Calculated properties

Crystal & Space group & System & Functional & Remark & Result \\
\hline
β-Si3N4(0001) with 6.0 NH2 and 6.0 NH per nm² & - & surface N atom (bonded to H and Si, and to Hf of the adsorbate; accepting an H bond from N; 0.1 Å above the adsorbate-free surface's top heavy atom) beside the adsorbed product of the step N-Hf(NMe2)3* + NH3 → N-Hf(NH2)(NMe2)2* + HNMe2 (earlier: Hf(NMe2)4 binds at N-H and loses NMe2 as HNMe2), coverage 0.67 per nm² & r²SCAN on r²SCAN+rVV10 geometries & the product may have lower forms & net Bader charge of the nitrogen atom in the ground state -1.81 e; Bader charge of N with the core hole (hole charge included) -1.48 e \\
wurtzite AlN & - & Ru incorporated on the Al sublattice (Ru_Al), charge state +1 & r2SCAN meta-GGA & - & N Bader charge averaged over 3 atoms located 1.9 Å from the center of the defect -1.92 e; atoms-in-molecules (AIM) charge of one nitrogen atom 2.1 Å from the defect's center -1.99 e; atoms-in-molecules (AIM) charge of one nitrogen atom 2.8 Å from the defect's center -2.36 e; Al Bader charge averaged over 3 atoms located 3.0 Å from the center of the defect 2.40 e; Al Bader charge averaged over 7 atoms located 3.2 Å from the center of the defect 2.40 e; atoms-in-molecules (AIM) charge of one aluminum atom 4.8 Å from the defect's center 2.40 e \\
clean (100) surface of TiN & - & N atom (in C2H6N; bonded to 2 C, and to Ti of the surface) of the adsorbed product of the step HfCp(NMe2)3 → Hf(C5H5)(NMe2)2* + NMe2*, adsorption density 0.86 nm⁻² & r²SCAN on r²SCAN+rVV10 geometries & the program warned about the relaxation's electronic state; the product may have lower forms & net Bader charge of the nitrogen atom in the ground state -1.24 e \\
bare Cu(111) & - & N atom (bonded to C) of intact adsorbed CN, coverage 1.14 per nm² & r²SCAN on r²SCAN+rVV10 geometries & - & net Bader charge of the nitrogen atom in the ground state -1.13 e; Bader charge of N with the core hole (hole charge included) -1.10 e; ΔN_Bader of the adsorbate (core-hole state minus ground state, overestimates charge transfer) 0.76 \\
bare (100)-oriented silicon surface with asymmetric dimers in a primitive (2×2) pattern & - & N atom (in C8H24N4Ta; bonded to 2 C and Ta; one of 3 alike) of reacted Ta(NMe2)5 (split into C6H18N3Ta (on Si) and 2 × C2H6N (on Si)), adsorption density 0.85 nm⁻² & r²SCAN on r²SCAN+rVV10 geometries & other products may be lower & net Bader charge of the nitrogen atom in the ground state -1.27 e; Bader charge of N with the core hole (hole charge included) -1.20 e; ΔN_Bader of the adsorbate (core-hole state minus ground state, overestimates charge transfer) 0.36; peak-to-peak variation of the initial-state nitrogen 1s shift among like atoms 0.31 eV \\
α-cristobalite SiO2(101) with 4.9 single silanols per nm² & - & N atom (in a molecule with no bond to the surface; bonded to 3 C; accepting an H bond from O) of intact adsorbed NMe3, coverage 0.61 per nm² & r²SCAN on r²SCAN+rVV10 geometries & - & net Bader charge of the nitrogen atom in the ground state -1.15 e; Bader charge of N with the core hole (hole charge included) -1.15 e; ΔN_Bader of the adsorbate (core-hole state minus ground state, overestimates charge transfer) 0.11 \\
Ru & P63/mmc & cleavage through a sheet of interstitial N in the (0001) plane, 3.95 N per nm² or 1 per 4 primitive cells of the plane, neutral cell, cut between atomic planes 2.13 Å apart, with N in the crystal before cleaving & r2SCAN meta-GGA & - & net Bader charge of nitrogen -1.16 e; d_min(N-Ru) 2.026 angstrom; elongation along the sheet normal 0.14 angstrom \\
(2×2)-O_fcc/Ir(111) at θ_O = 0.25 & - & N atom (in C6H19N3Si; bonded to 2 C and Si) of reacted SiH(NMe2)3 (rearranged), adsorption density 0.98 nm⁻² & r²SCAN on r²SCAN+rVV10 geometries & other products may be lower; the hole is probably overscreened in this small cell & Bader charge of N with the core hole (hole charge included) -1.33 e; ΔN_Bader of the adsorbate (core-hole state minus ground state, overestimates charge transfer) 0.43 \\